| Formula | Symmetry | System | Functional | CBM depth below vacuum [eV] |
|---|---|---|---|---|
| AgBiFe2O6(O2) | P1 | (111) surface, O-terminated, with FeO beneath, from the bulk band edges | HSE06 | 5.5 |
| Cu2InAlTe4 (110) | I-4 | Te-terminated, with CuAl beneath, from the bulk band edges | r2SCAN+rVV10 | 4.0 |
| As4Se2S3 (010) | C2/c | S-terminated, with Se2S2 beneath, from the bulk band edges | HSE06 | 4.0 |
| ordered W0.5Mo0.5Se2 (0001) | P-3m1 | Se-terminated, with W, Se, Se and Mo beneath, from the bulk band edges | r2SCAN+rVV10 | 4.1 |